First-principles data

Q: What does CCSD(T)//ωB97X-D3(BJ) give for the gas-phase reaction between SiHCl₃ and atomic F yielding SiCl₃ and HF by abstraction?
A: The enthalpy change from reactants to products at 298 K is -177.4 kJ/mol.

Task: estimate the ωB97M-V//ωB97X-D3(BJ) result for the gas-phase protolysis Ni(CH2CHCH2)Cp + CH3CH2OH → Ni(CH3CH2O)Cp + CH3CHCH2 (remark: this method missed its lab check on transition metals' reaction enthalpies).
Answer: enthalpy change from reactants to products at 298 K 9.6 kJ/mol, molar Gibbs energy change on reaction at 100 °C and a pressure of 1 bar -5.9 kJ/mol, molar Gibbs energy change on reaction at 200 °C and a pressure of 1 bar -9.3 kJ/mol, molar Gibbs energy change on reaction at 300 °C and a pressure of 1 bar -12.5 kJ/mol and molar Gibbs energy change on reaction at 400 °C and a pressure of 1 bar -15.5 kJ/mol

Task: estimate the PBE0-D3(BJ)//ωB97X-D3(BJ) result for the gas-phase oxidative addition of SiH₄ to Pt(CH₂CHCH₂)₂ to form PtH(CH₂CHCH₂)₂(SiH₃) (remark: the same calculation in ωB97M-V missed its lab check on transition metals' reaction enthalpies).
Answer: enthalpy change from reactants to products at 298 K -18.2 kJ/mol

Q: What does ωB97M-V//ωB97X-D3(BJ) give for the gas-phase protolysis Pt(CH3)3Cp + CH3C(O)OH → Pt(CH3C(O)O)(CH3)2Cp + CH4 (remark: this method missed its lab check on transition metals' reaction enthalpies)?
A: The enthalpy change from reactants to products at 298 K is -18.3 kJ/mol, the molar Gibbs energy change on reaction at 100 °C and a pressure of 1 bar is -1.7 kJ/mol, the molar Gibbs energy change on reaction at 200 °C and a pressure of 1 bar is 3.0 kJ/mol, the molar Gibbs energy change on reaction at 300 °C and a pressure of 1 bar is 7.8 kJ/mol and the molar Gibbs energy change on reaction at 400 °C and a pressure of 1 bar is 12.7 kJ/mol.

Q: What does PW6B95-D3(BJ)//ωB97X-D3(BJ) give for the gas-phase formation of RhH₃ and HCl from RhH₂Cl and H₂ by protonolysis (remark: the same calculation in ωB97M-V missed its lab check on transition metals' reaction enthalpies)?
A: The enthalpy change from reactants to products at 298 K is 29.5 kJ/mol.

Q: What does PBE0-D3(BJ)//ωB97X-D3(BJ) give for the homogeneous gas reaction in which MoH₂Cl₂ and SiH₄ swap ligands to yield MoH₃Cl and SiH₃Cl (remark: not checked against measurements)?
A: The enthalpy change from reactants to products at 298 K is 65.8 kJ/mol.

Task: estimate the PW6B95-D3(BJ)//ωB97X-D3(BJ) result for the gas-phase silylation Ni(CH2CHCH2)Cp + Si2Cl6 → Ni(SiCl3)Cp + SiCl3CH2CHCH2 (remark: not checked against measurements; a ground state's spin is unsure).
Answer: enthalpy change from reactants to products at 298 K 18.7 kJ/mol

Task: estimate the PW6B95-D3(BJ)//ωB97X-D3(BJ) result for the gas-phase reaction MoH2Cp2 + Si(NH2)(OSiH3)3 → MoH2(NH2)Cp + Si(OSiH3)3(cyclo[CHCHCHCHCH]) (second reactant: a molecular model of an amino group on oxide; surface modeled: silicon oxynitride) (remark: not checked against measurements).
Answer: enthalpy change from reactants to products at 298 K 258.4 kJ/mol

Task: estimate the r²SCAN-D4//ωB97X-D3(BJ) result for the gas-phase formation of Al(NH₂)₂Cl and CH₄ from Al(CH₃)(NH₂)Cl and NH₃ by protonolysis.
Answer: enthalpy change from reactants to products at 298 K -86.3 kJ/mol

Task: estimate the PBE0-D3(BJ)//ωB97X-D3(BJ) result for the gas-phase protolysis Ni(CH2CHCH2)Cp + (CH3)3CNH2 → Ni((CH3)3CNH)Cp + CH3CHCH2 (remark: the same calculation in ωB97M-V missed its lab check on transition metals' reaction enthalpies).
Answer: enthalpy change from reactants to products at 298 K 36.7 kJ/mol

Task: estimate the PW6B95-D3(BJ)//ωB97X-D3(BJ) result for the gas-phase protolysis TiCpCl3 + HI → TiCpCl2I + HCl (remark: the same calculation in ωB97M-V missed its lab check on transition metals' reaction enthalpies).
Answer: enthalpy change from reactants to products at 298 K 4.0 kJ/mol

Q: What does r²SCAN-D4//ωB97X-D3(BJ) give for the gas-phase silylation WH2Cp2 + Si2Cl6 → WH(SiCl3)Cp2 + SiHCl3 (remark: not checked against measurements)?
A: The enthalpy change from reactants to products at 298 K is -69.9 kJ/mol.

Q: What does ωB97M-V//ωB97X-D3(BJ) give for the gas-phase oxidative addition of Si₂H₆ to Pt(CH₃)₂(CO)₂ to form Pt(SiH₃)₂(CH₃)₂(CO)₂ (remark: this method missed its lab check on transition metals' reaction enthalpies)?
A: The enthalpy change from reactants to products at 298 K is -29.7 kJ/mol, the molar Gibbs energy change on reaction at 100 °C and a pressure of 1 bar is 36.0 kJ/mol, the molar Gibbs energy change on reaction at 200 °C and a pressure of 1 bar is 54.2 kJ/mol, the molar Gibbs energy change on reaction at 300 °C and a pressure of 1 bar is 72.2 kJ/mol and the molar Gibbs energy change on reaction at 400 °C and a pressure of 1 bar is 90.2 kJ/mol.

Task: estimate the CCSD(T)//ωB97X-D3(BJ) result for the gas-phase formation of Rh(OOH)(PF₃)₂ and HCl from RhCl(PF₃)₂ and H₂O₂ by protonolysis (remark: the same calculation in ωB97M-V missed its lab check on transition metals' reaction enthalpies).
Answer: enthalpy change from reactants to products at 298 K 17.6 kJ/mol

Task: estimate the PBE0-D3(BJ)//ωB97X-D3(BJ) result for the homogeneous gas reaction in which WHCl₅ and BH₃ swap ligands to yield WH₂Cl₄ and BH₂Cl (remark: not checked against measurements).
Answer: enthalpy change from reactants to products at 298 K -66.5 kJ/mol

Q: What does PW6B95-D3(BJ)//ωB97X-D3(BJ) give for the gas-phase ligand exchange Hf(N(CH3)2)3Cp + AlCl3 → Hf(N(CH3)2)2CpCl + Al(N(CH3)2)Cl2 (remark: not checked against measurements)?
A: The enthalpy change from reactants to products at 298 K is -65.9 kJ/mol.

Task: estimate the ωB97M-V//ωB97X-D3(BJ) result for the silylation channel of the gas-phase RuCl₄ + SiH₂Cl₂ reaction leading to Ru(SiHCl₂)Cl₃ + HCl (remark: not checked against measurements; a ground state's spin is unsure).
Answer: enthalpy change from reactants to products at 298 K -51.5 kJ/mol, molar Gibbs energy change on reaction at 100 °C and a pressure of 1 bar -52.4 kJ/mol, molar Gibbs energy change on reaction at 200 °C and a pressure of 1 bar -52.3 kJ/mol, molar Gibbs energy change on reaction at 300 °C and a pressure of 1 bar -52.2 kJ/mol and molar Gibbs energy change on reaction at 400 °C and a pressure of 1 bar -52.2 kJ/mol

Task: estimate the ωB97M-V//ωB97X-D3(BJ) result for the gas-phase formation of HfH₂(CH₃O)₂ and CH₃OH from HfH(CH₃O)₃ and H₂ by protonolysis (remark: this method missed its lab check on transition metals' reaction enthalpies).
Answer: enthalpy change from reactants to products at 298 K 173.5 kJ/mol, molar Gibbs energy change on reaction at 100 °C and a pressure of 1 bar 152.9 kJ/mol, molar Gibbs energy change on reaction at 200 °C and a pressure of 1 bar 146.4 kJ/mol, molar Gibbs energy change on reaction at 300 °C and a pressure of 1 bar 140.1 kJ/mol and molar Gibbs energy change on reaction at 400 °C and a pressure of 1 bar 133.8 kJ/mol

Task: estimate the ωB97M-V//ωB97X-D3(BJ) result for the gas-phase formation of WH₂(O)F₂ and HF from WH(O)F₃ and H₂ by protonolysis (remark: this method missed its lab check on transition metals' reaction enthalpies).
Answer: enthalpy change from reactants to products at 298 K 103.1 kJ/mol, molar Gibbs energy change on reaction at 100 °C and a pressure of 1 bar 93.0 kJ/mol, molar Gibbs energy change on reaction at 200 °C and a pressure of 1 bar 90.7 kJ/mol, molar Gibbs energy change on reaction at 300 °C and a pressure of 1 bar 88.5 kJ/mol and molar Gibbs energy change on reaction at 400 °C and a pressure of 1 bar 86.5 kJ/mol

Q: What does ωB97M-V//ωB97X-D3(BJ) give for the gas-phase ligand exchange Sb(N(CH3)2)3 + BH3 → SbH(N(CH3)2)2 + BH2N(CH3)2 (remark: not checked against measurements)?
A: The enthalpy change from reactants to products at 298 K is -153.2 kJ/mol, the molar Gibbs energy change on reaction at 100 °C and a pressure of 1 bar is -161.1 kJ/mol, the molar Gibbs energy change on reaction at 200 °C and a pressure of 1 bar is -163.5 kJ/mol, the molar Gibbs energy change on reaction at 300 °C and a pressure of 1 bar is -165.8 kJ/mol and the molar Gibbs energy change on reaction at 400 °C and a pressure of 1 bar is -168.1 kJ/mol.

Q: What does ωB97M-V//ωB97X-D3(BJ) give for the gas-phase ligand exchange InCl3 + BBr3 → InBrCl2 + BBr2Cl (remark: not checked against measurements)?
A: The enthalpy change from reactants to products at 298 K is -30.4 kJ/mol, the molar Gibbs energy change on reaction at 100 °C and a pressure of 1 bar is -36.5 kJ/mol, the molar Gibbs energy change on reaction at 200 °C and a pressure of 1 bar is -38.0 kJ/mol, the molar Gibbs energy change on reaction at 300 °C and a pressure of 1 bar is -39.6 kJ/mol and the molar Gibbs energy change on reaction at 400 °C and a pressure of 1 bar is -41.1 kJ/mol.

Q: What does r²SCAN-D4//ωB97X-D3(BJ) give for the gas-phase formation of Ta(NH₂)₄Br and HBr from Ta(NH₂)₃Br₂ and NH₃ by protonolysis (remark: the same calculation in ωB97M-V missed its lab check on transition metals' reaction enthalpies)?
A: The enthalpy change from reactants to products at 298 K is 67.3 kJ/mol.

Q: What does PW6B95-D3(BJ)//ωB97X-D3(BJ) give for the formation of Pt(CH₂)(CH₃)(CO)₂ and NH₃ from Pt(CH₃)₂(CO)₂ and NH₂ via gas-phase abstraction (remark: the same calculation in ωB97M-V missed its lab check on transition metals' reaction enthalpies)?
A: The enthalpy change from reactants to products at 298 K is -39.7 kJ/mol.

Task: estimate the PBE0-D3(BJ)//ωB97X-D3(BJ) result for the gas-phase ligand exchange IrF6 + GeH4 → IrHF5 + GeH3F (remark: not checked against measurements; strong spin-orbit coupling is left out).
Answer: enthalpy change from reactants to products at 298 K -61.4 kJ/mol

Task: estimate the PW6B95-D3(BJ)//ωB97X-D3(BJ) result for the gas-phase protolysis Ta(CH3)3Cl2 + CH3OH → Ta(CH3O)(CH3)3Cl + HCl (remark: the same calculation in ωB97M-V missed its lab check on transition metals' reaction enthalpies).
Answer: enthalpy change from reactants to products at 298 K -14.0 kJ/mol

Q: What does r²SCAN-D4//ωB97X-D3(BJ) give for the gas-phase protolysis Al(CH3O)(CH3)Cl + CH3OH → Al(CH3O)2Cl + CH4?
A: The enthalpy change from reactants to products at 298 K is -125.5 kJ/mol.

Q: What does CCSD(T)//ωB97X-D3(BJ) give for Si(CH₃)₄ + SiCl₂ → CH₃Si(CH₃)₂SiCl₂CH₃ (insertion, gas phase)?
A: The enthalpy change from reactants to products at 298 K is -152.9 kJ/mol.

Task: estimate the ωB97M-V//ωB97X-D3(BJ) result for the gas-phase formation of GaI₃ and C₂H₆ from Ga(C₂H₅)I₂ and HI by protonolysis.
Answer: enthalpy change from reactants to products at 298 K -118.3 kJ/mol, molar Gibbs energy change on reaction at 100 °C and a pressure of 1 bar -112.9 kJ/mol, molar Gibbs energy change on reaction at 200 °C and a pressure of 1 bar -111.4 kJ/mol, molar Gibbs energy change on reaction at 300 °C and a pressure of 1 bar -109.8 kJ/mol and molar Gibbs energy change on reaction at 400 °C and a pressure of 1 bar -108.0 kJ/mol

Q: What does PW6B95-D3(BJ)//ωB97X-D3(BJ) give for the reaction CpIn(g) + CH₃SH(g) → In(CH₃S)(g) + C5H6(g)?
A: The enthalpy change from reactants to products at 298 K is 54.0 kJ/mol.

Task: estimate the PBE0-D3(BJ)//ωB97X-D3(BJ) result for the gas-phase proton-transfer ligand exchange between NiCl₂ and CH₃CH(CH₃)OH forming Ni(CH₃CH(CH₃)O)Cl + HCl (remark: the same calculation in ωB97M-V missed its lab check on transition metals' reaction enthalpies).
Answer: enthalpy change from reactants to products at 298 K 50.3 kJ/mol

Task: estimate the CCSD(T)//ωB97X-D3(BJ) result for the gas-phase protolysis IrCl(CO)3 + HI → IrI(CO)3 + HCl (remark: the same calculation in ωB97M-V missed its lab check on transition metals' reaction enthalpies).
Answer: enthalpy change from reactants to products at 298 K -40.7 kJ/mol

Q: What does PW6B95-D3(BJ)//ωB97X-D3(BJ) give for the homogeneous gas reaction in which HfCl₄ and SiF₄ swap ligands to yield HfCl₃F and SiClF₃ (remark: not checked against measurements)?
A: The enthalpy change from reactants to products at 298 K is 34.3 kJ/mol.